DFT results

At the PBE0 level, the (N_O–Na_Zn) defect complex in wurtzite ZnO shows an E(2+/-) - E_VBM of 1.38 eV.
At the r2SCAN+rVV10 with HSE06 band edges level, Ce on Mg's site in wurtzite MgSe in P63mc (in the growth that favours it most) (remark: further charges may be stable) shows a defect formation energy at the valence band maximum (q = +2) of -1.45 eV, a defect formation energy at the valence band maximum (q = +1) of -1.19 eV and a defect formation energy at the valence band maximum (q = 0) of 2.15 eV.
According to DFT (r2SCAN), Mg4CuO5(1 0 1) surface in I4/mmm, no. 139 (a half layer of Cu termination above O) has a sphere-integrated magnetic moment of the topmost copper atoms of 0.08 Bohr magnetons.
At the DFT (r2SCAN) level, Ru7Co(10-10) surface in P-6m2, no. 187 (CoRu termination above 2 Ru and, on the other side, 2 Ru termination above 2 Ru and 2 Ru) shows a mean E_surf of 2.96 J m-2 and a half the trace of the mean surface stress tensor (tensile positive) of 2.1 N/m.
At the hybrid DFT (HSE06) level, MoNaKO2F4(0 0 1) surface in P4/nmm, no. 129 (O termination above Na, from the bulk band edges) shows a conduction band minimum below the vacuum level of 5.62 eV.
At the r2SCAN with HSE06 band edges level, interstitial O in CaAl4O7 in C2/c (in the growth that favours it most) (remark: further charges may be stable) shows a midgap formation energy of 2.00 eV.
According to hybrid DFT (HSE06), a random solid solution of V0.5Rh1.5O3 in R-3c, no. 167 has a calculated energy gap of 2.52 eV.
According to DFT (r2SCAN), a random solid solution of LaY0.75In0.25O3 in Pnma, no. 62 has an E_f of -3.52 eV atom⁻¹.
According to r2SCAN+rVV10 with HSE06 band edges, Sn_As in Sn2Ca5As6 in Pbam, no. 55 (4g site at (0.13, 0.8, 0)) has an E(0/-) - E_VBM of 0.01 eV and an E_CBM - E(0/-) of 0.79 eV.
According to DFT (r2SCAN), a neutral Pb vacancy in BaPbSi2O6 in Cmcm (Pb-rich) has a formation energy without structural relaxation of 7.10 eV and a change in net magnetic moment of 2 Bohr magnetons.
At the DFT (r2SCAN) level, Ir2La6O(0 0 1) surface in P2_1/c, no. 14 (a half layer of O termination above 2 La) shows an E_surf of 0.75 J m-2.
According to DFT (r2SCAN), NiLaPN(1 0 0) surface in P4/nmm, no. 129 (NiLaPN termination above NiLaPN) has an E_surf of 1.56 J m-2.
According to DFT (r2SCAN), V_Ge^{0} in Co2FeGe2 in Pmma, no. 51 (2f position, fractional coordinates 0.25, 0.5, 0.8, Ge-rich chemical potential) (remark: ends as Co on Ge's site beside a vacancy of Co) has a formation energy without structural relaxation of 2.49 eV and a change in net magnetic moment of 4.4 Bohr magnetons.
At the r2SCAN+rVV10 level, Bi2ZnBa(0 0 1) surface in I4/mmm, no. 139 (a half layer of Ba termination above Bi) shows a work function Φ of 2.36 eV.
According to DFT (r2SCAN), the (021) surface of AuAsO4 in C2/c (ending in O over half a plane of Au and As) has an average surface stress (fxx + fyy)/2 (positive in tension) of 0.1 N/m.
At the DFT (r2SCAN) level, GaCa6N5(0001) surface in P6_3/mcm, no. 193 (a half layer of Ca termination above 2 N, from the bulk band edges) (remark: The ionisation energy lies outside the usual range, so it may be wrong) shows a conduction band minimum below the vacuum level of 1.41 eV.
At the hybrid DFT (HSE06) level, V2Zn2O7(0 0 1) surface in P-1, no. 2 (2 O termination above Zn, from the bulk band edges) shows an E_vac − E_VBM of 8.26 eV.
At the r2SCAN+rVV10 with HSE06 band edges level, Li_Ca in Ag2CaSiSe4 in I222, no. 23 (remark: Its formation energy is below zero at every Fermi level, so either the crystal takes up this defect in bulk, or a competing phase that would limit it isn't listed) shows an E(0/-) - E_VBM of 0.02 eV and an E_CBM - E(0/-) of 0.78 eV.
According to r2SCAN+rVV10 with HSE06 band edges, Ni_Ga in chalcopyrite GaInAs2 (under the most favorable growth conditions for the defect) has a defect formation energy at the valence band maximum (q = +2) of 2.02 eV, a defect formation energy at the valence band maximum (q = +1) of 1.44 eV, a defect formation energy at the valence band maximum (q = 0) of 1.42 eV, a defect formation energy at the valence band maximum (q = -1) of 1.85 eV and a defect formation energy at the valence band maximum (q = -2) of 3.04 eV.
According to hybrid DFT (HSE06), Ta_Ag in TaAgO3 in R-3c, no. 167 (remark: further charges may be stable) has an E(4+/3+) - E_VBM of 3.36 eV, an E_CBM - E(4+/3+) of 0.02 eV, an E(3+/2+) - E_VBM of 3.37 eV, an E_CBM - E(3+/2+) of 0.00 eV, an E(2+/+) - E_VBM of 3.37 eV and an E_CBM - E(2+/+) of 0.00 eV.
At the DFT (r2SCAN) level, InCo2Sm(0 0 1) surface in Pmma, no. 51 (In termination above Sm) shows an out-of-plane displacement of outer indium atoms (positive away from the slab centre) of -0.07 Å.
According to hybrid DFT (HSE06), NbInO4(0 1 0) surface in C2/m, no. 12 (NbInO4 termination above NbInO4, from the bulk band edges) has a conduction band minimum below the vacuum level of 2.70 eV.
According to r2SCAN with HSE06 band edges, Li_Sr in Bi2Sr2O2S3 in C2/m, no. 12 (under the most favorable growth conditions for the defect) has a defect formation energy at the valence band maximum (q = 0) of 1.42 eV and a defect formation energy at the valence band maximum (q = -1) of 1.43 eV.
At the DFT (r2SCAN) level, the (010) surface of KNb3O8 in Cmcm (ending in K over 2 O) shows an E_surf of 0.23 J m-2.
According to r2SCAN with HSE06 band edges, Cl_C in B4C in Cm, no. 8 (2a (0.57, 0, 0.92), allowed μi giving the lowest defect ΔHf) (remark: further charges may be stable) has a defect formation energy at the valence band maximum (q = +3) of 3.78 eV, a defect formation energy at the valence band maximum (q = +2) of 4.45 eV, a defect formation energy at the valence band maximum (q = +1) of 5.75 eV, a defect formation energy at the valence band maximum (q = 0) of 7.96 eV, a defect formation energy at the valence band maximum (q = -1) of 11.19 eV and a defect formation energy at the valence band maximum (q = -2) of 14.26 eV.
At the DFT (r2SCAN) level, the (101) surface of CsReO4 in Pnma (ending in O over Cs, from the bulk band edges) shows a conduction band minimum below the vacuum level of 2.25 eV.
According to r2SCAN+rVV10, a random solid solution of MoTe1.933O0.067 in P6_3/mmc, no. 194 has a volume per atom of 25.4 Å3/atom.
According to hybrid DFT (HSE06), Er on Cd's site in Cu2CdGeTe2Se2 in C2 (remark: 4f levels left out) has an E(+/0) - E_VBM of 0.79 eV and an E_CBM - E(+/0) of 0.00 eV.
At the r2SCAN with HSE06 band edges level, Sn_C in 4H-SiC in P6_3mc, no. 186 (Wyckoff site 2b, x = 1/3, y = 2/3, z = 0.44) shows a free-to-bound emission linewidth at 300 K (electron capture in charge state +1) of 0.40 eV.
At the DFT (r2SCAN) level, A15 AlMo3(1 0 0) surface in Pm-3n, no. 223 (Mo termination above Mo2Al) shows a work function Φ of 4.14 eV.
According to r2SCAN with HSE06 band edges, C_P in Sn2Be2As3P in C2, no. 5 (under the most favorable growth conditions for the defect) has a defect formation energy at the valence band maximum (q = 0) of 2.72 eV and a defect formation energy at the valence band maximum (q = -1) of 2.74 eV.
At the DFT (r2SCAN) level, the (102) surface of Sc2PtCuGa4 in Amm2 (ending in Sc over 2 Ga and, on the other side, ending in Sc over Ga) shows a mean E_surf of 1.44 J m-2 and a half the trace of the mean surface stress tensor (tensile positive) of 1.9 N/m.